Computed values

At the DFT (r2SCAN) level, Nb₈SeS₃ (space group I4mm, no. 107) shows a density of states within about 0.4 eV of the Fermi energy of 0.548 states/eV per atom.

At the DFT (PBEsol) level, indium-site germanium (Ge_In) (next to 12 Cu, 1 In and 3 Mg) in MgCu₈In₃ (space group Cm, no. 8) (1 out of 9) shows a density of states within about 0.4 eV of the Fermi energy of 0.329 states/eV per atom.

According to DFT (PBEsol), Rh substituting for Au in Au3Cu (space group Pm-3m) (1 in 24) has a density of states within about 0.4 eV of the Fermi energy of 0.304 states/eV per atom.

According to WC, Ta₂W (space group C2/m, no. 12) has a density of states within about 0.4 eV of the Fermi energy of 0.937 states/eV per atom.

At the DFT (PBEsol) level, Ag substituting for Au (site 5 of 7) in Pd2Au7CuSn6 (space group Pm) (7.14% Ag) (remark: doubtful: the cells may differ in a second way, such as a distortion that only some of them made, so their differences needn't come from the stated change) shows a density of states within about 0.4 eV of the Fermi energy of 0.345 states/eV per atom.

According to hybrid DFT (HSE06), gold-site silver (Ag_Au) in Au₂Cu₃ (space group P4/m, no. 83) (1 out of 12) has a density of states within about 0.4 eV of the Fermi energy of 0.224 states/eV per atom.

According to DFT (r2SCAN), arsenic-site germanium (Ge_As) (site 1 of 2) in Ca₈As₅P (space group I4̄, no. 82) (1 out of 10) has a density of states within about 0.4 eV of the Fermi energy of 0.446 states/eV per atom.

At the r2SCAN+D3(BJ)-ATM level, magnesium-site lithium (Li_Mg) in Mg₃Y₃Cu₂Ga (space group P6̄2m, no. 189) (1 out of 9) shows a density of states within about 0.4 eV of the Fermi energy of 0.659 states/eV per atom.

According to DFT (PBEsol), a neutral silver-site vacancy (V_Ag) in AgAl₇ (space group P4/mmm, no. 123) (periodic cell with 32 atoms) (remark: doubtful) has a density of states within about 0.4 eV of the Fermi energy of 0.382 states/eV per atom.

According to r2SCAN+SOC, neutral gallium on the magnesium site (Ga_Mg) in MgScIr₄Ga₂ (space group P4/mmm, no. 123) (periodic cell with 32 atoms) has a density of states within about 0.4 eV of the Fermi energy of 0.160 states/eV per atom.

According to DFT (PBEsol), Ti3Pt2NiAl3 (space group P-62m) has a density of states within about 0.4 eV of the Fermi energy of 0.649 states/eV per atom and an ω_max(Γ) of the simulation cell of 357.4 cm-1.

According to r2SCAN+D3(BJ), Hf substituting for Ti in TiTaW4 (space group Cmmm) (1 in 6) has a density of states within about 0.4 eV of the Fermi energy of 0.665 states/eV per atom.

According to hybrid DFT (HSE06), a neutral platinum-site vacancy (V_Pt) (12-fold site) in Ba₂CaPt₇B₂ (space group C2/m, no. 12) (periodic cell with 36 atoms) has a density of states within about 0.4 eV of the Fermi energy of 0.200 states/eV per atom.

According to DFT (PBEsol), a neutral native nitrogen interstitial (Nᵢ) in Hf₅ZrN₆ (space group R32, no. 155) (periodic cell with 48 atoms) has a density of states within about 0.4 eV of the Fermi energy of 0.239 states/eV per atom.

At the r2SCAN+D3(BJ)-ATM+SOC level, O substituting for N (site 1 of 3) in TaNb6C2N5 (space group P-6m2) (20% O) shows a density of states within about 0.4 eV of the Fermi energy of 0.240 states/eV per atom.

At the PBEsol+SOC level, Ti₃CoZn₂ (space group P4/mmm, no. 123) shows a density of states within about 0.4 eV of the Fermi energy of 0.975 states/eV per atom.

According to hybrid DFT (HSE06), Cu₃NiTe₂Se₂ (space group Cmm2, no. 35) (remark: doubtful: the cells may differ in a second way, such as a distortion that only some of them made, so their differences needn't come from the stated change) has a density of states within about 0.4 eV of the Fermi energy of 0.383 states/eV per atom and an enthalpy of mixing ΔH_mix from the P4̄3m end members Cu₃NiTe₄ and Cu₃NiSe₄ of -21.98 meV per atom.

According to rev-vdW-DF2, titanium-site scandium (Sc_Ti) in ZrTiTe₄ (space group P2/m, no. 10) (1 out of 4) has a density of states within about 0.4 eV of the Fermi energy of 0.387 states/eV per atom.

At the DFT (r2SCAN) level, Co₂Ni₃Si₁₀ (space group Immm, no. 71) shows a density of states within about 0.4 eV of the Fermi energy of 0.149 states/eV per atom.

At the r2SCAN+rVV10 level, Hf7ZrFe2Ni2As4 (space group Cm) shows a density of states within about 0.4 eV of the Fermi energy of 0.635 states/eV per atom and an enthalpy of mixing ΔH_mix from the Pm end members Zr₄FeNiAs₂ and Hf₄FeNiAs₂ of 4.573 meV per atom.

According to DFT (r2SCAN), BaSrHg₄ (space group F4̄3m, no. 216) has a density of states within about 0.4 eV of the Fermi energy of 0.665 states/eV per atom.

At the DFT (r2SCAN) level, Rh₄Co (space group I4/mmm, no. 139) shows a density of states within about 0.4 eV of the Fermi energy of 1.175 states/eV per atom, a degree of spin polarisation around EF of -7.90 % and a largest local spin magnetic moment μ_spin of 2.104 μ_B.

According to HSEsol, Sr₂Pd₂Ag (space group P4/mbm, no. 127) has a density of states within about 0.4 eV of the Fermi energy of 0.384 states/eV per atom.

According to LDA+SOC, a neutral Mg vacancy in MgRh2In (space group P4/mmm) (32-atom cell) has a density of states within about 0.4 eV of the Fermi energy of 0.534 states/eV per atom.

According to DFT (PBEsol), neutral platinum on the palladium site (Pt_Pd) (5-fold site) in Ca₂PtPd₃Si₄ (space group P4̄m2, no. 115) (periodic cell with 40 atoms) has a density of states within about 0.4 eV of the Fermi energy of 0.459 states/eV per atom.

At the rMS-RPBEl level, P substituting for Sb in CoZnSb (space group F-43m) (1 in 8) shows a density of states within about 0.4 eV of the Fermi energy of 0.701 states/eV per atom.

At the DFT (PBEsol) level, a neutral Rh-on-As antisite (5-fold site) in Ca2TiRh4As3 (space group P-4m2) (30-atom cell) shows a density of states within about 0.4 eV of the Fermi energy of 0.588 states/eV per atom.

According to DFT (PBEsol), a neutral Zn interstitial in BaSrZn2 (space group R3m) (28-atom cell) has a density of states within about 0.4 eV of the Fermi energy of 0.935 states/eV per atom.

According to hybrid DFT (HSE06), oxygen-site arsenic (As_O) (6-fold site) in T′-La₂CuO₄ (1 out of 20) has a density of states within about 0.4 eV of the Fermi energy of 0.065 states/eV per atom.

According to DFT (r2SCAN), cobalt-site hafnium (Hf_Co) in Heusler MnCo₂Si (1 out of 16) has a density of states within about 0.4 eV of the Fermi energy of 0.266 states/eV per atom, a degree of spin polarisation around EF of 68.79 %, a net spin magnetic moment per cell of 41 μ_B and a largest local spin magnetic moment μ_spin of 3.287 μ_B.

According to DFT (r2SCAN), LuScNb2Si2 (space group P4mm) has a density of states within about 0.4 eV of the Fermi energy of 0.715 states/eV per atom and an enthalpy of mixing ΔH_mix from the P4/nmm end members ScNbSi and LuNbSi of 2.954 meV per atom.

According to DFT (r2SCAN), orthorhombic MnAl₆ has a density of states within about 0.4 eV of the Fermi energy of 0.306 states/eV per atom.